Br<sub>8</sub>Sr<sub>5</sub> [P4/n]
functional: r2SCAN meta-GGA
net magnetic moment: 0.00 μB/atom

InNaPd [P4/nmm]
functional: r2SCAN meta-GGA
net magnetic moment: 0.00 μB/atom

CaMn2B6 [Immm]
functional: r2SCAN meta-GGA
net magnetic moment: 0.00 μB/atom

Ta3CoB6 [Amm2]
functional: DFT (PBE)
net magnetic moment: 0.00 μB/atom

CuGa<sub>2</sub>Ge<sub>2</sub>K [R-3m]
functional: HSE06+D3
net magnetic moment: 0.00 μB/atom

silver(II) chloride (AgCl<sub>2</sub>) [P4<sub>2</sub>/m]
functional: HSE06 hybrid DFT
net magnetic moment: 0.00 μB/atom

Heusler Ag<sub>2</sub>LiSn
functional: r2SCAN meta-GGA
net magnetic moment: 0.00 μB/atom

Cd<sub>4</sub>NaPt<sub>2</sub>Sc [P4/mmm]
functional: r2SCAN meta-GGA
net magnetic moment: 0.00 μB/atom

Fe<sub>2</sub>O<sub>5</sub>Sr<sub>2</sub> [Pmmm]
functional: r2SCAN+U
remark: the magnetic order is undecided
net magnetic moment: 0.89 μB/atom

Co<sub>3</sub>Sb<sub>4</sub>U<sub>3</sub> [I-43d]
functional: r2SCAN meta-GGA
net magnetic moment: 0.30 μB/atom

B<sub>4</sub>O<sub>8</sub>Si [R3]
functional: r2SCAN meta-GGA
net magnetic moment: 0.00 μB/atom

Cs3TlPoS [Pmn21]
functional: optB86b-vdW
net magnetic moment: 0.00 μB/atom

Ta2ReRu [Fm-3m]
functional: DFT (PBE)
net magnetic moment: 0.00 μB/atom

CdF<sub>6</sub>Pb [R-3]
functional: r2SCAN+rVV10
net magnetic moment: 0.00 μB/atom

AsCeLaTe [P2<sub>1</sub>/m]
functional: DFT (PBE)
net magnetic moment: 0.26 μB/atom

O<sub>4</sub>ReRu [C2/m]
functional: r2SCAN meta-GGA
net magnetic moment: 0.12 μB/atom

GeO<sub>6</sub>Te<sub>2</sub> [P2<sub>1</sub>]
functional: DFT (PBE)
net magnetic moment: 0.00 μB/atom

PbFe<sub>2</sub>O<sub>4</sub>·H<sub>2</sub>O [Cm]
functional: r2SCAN+rVV10
net magnetic moment: 0.00 μB/atom

Li2MgSiO4 [Pmn21]
functional: r2SCAN meta-GGA
net magnetic moment: 0.00 μB/atom

KORb [P-62m]
functional: r2SCAN meta-GGA
net magnetic moment: 0.00 μB/atom

Li2SiS3 [Cmc21]
functional: r2SCAN meta-GGA
net magnetic moment: 0.00 μB/atom

H<sub>8</sub>Na<sub>2</sub>Pd<sub>3</sub> [Cmmm]
functional: r2SCAN meta-GGA
net magnetic moment: 0.00 μB/atom

AuMnZn<sub>2</sub> [Fm-3m]
functional: r2SCAN meta-GGA
net magnetic moment: 1.02 μB/atom

K2Li3InTe4 [P42/nnm]
functional: HSEsol
net magnetic moment: 0.00 μB/atom